## step NH3* + F* → NH2* + HF* on Ir(211) with a preadsorbed F coverage of 12.8 nm⁻², 1.09 nm² cell
harmonic transition-state theory on rev-vdW-DF2 results
remark: this method missed its lab check on clean surfaces' barriers; the layer rearranges into a higher form than its reference, and a lower one may exist; an adsorbed state may be short-lived
log10 of the backward rate constant in site⁻¹ s⁻¹ at 300 °C and unit coverages: 7.6

## the reaction AlI2* + NiCl2* → AlClI2* + NiCl* on Al-terminated NiAl(100)
harmonic transition-state theory on r²SCAN+rVV10//rev-vdW-DF2 results
remark: the same calculation in rev-vdW-DF2 missed its lab check on barriers; a lower minimum than the products' lies just after the saddle
log10 of the backward rate constant in site⁻¹ s⁻¹ at 300 °C and unit coverages: 9.4

## decomposition of N2O* to N2* + O* on the (110) surface of molybdenum precovered with ethylbenzene at 1.7 molecules per square nanometer, 1.75 nm² cell, PhEt: ethylbenzene
harmonic transition-state theory on r²SCAN+rVV10//rev-vdW-DF2 results
remark: the same calculation in rev-vdW-DF2 missed its lab check on clean surfaces' barriers; the layer rearranges into a higher form than its reference, and a lower one may exist; the search may have missed a lower arrangement of the layer; no saddle was found on the path
log10 of the backward rate constant in site⁻¹ s⁻¹ at 300 °C and unit coverages: -18.7
log10 of the reactive sticking coefficient at 300 °C, neglecting site blocking by the layer: 0.0

## the reaction SiH3SiH2* → SiH3* + SiH2* on Ru/Si-terminated CsCl-type RuSi(110) precovered with 8.2 Si per nm², 0.97 nm² cell
harmonic transition-state theory on rev-vdW-DF2 results
remark: this method missed its lab check on clean surfaces' barriers; a pose with a barely broken bond is lower; an adsorbed state may be short-lived
log10 of the backward rate constant in site⁻¹ s⁻¹ at 300 °C and unit coverages: 1.6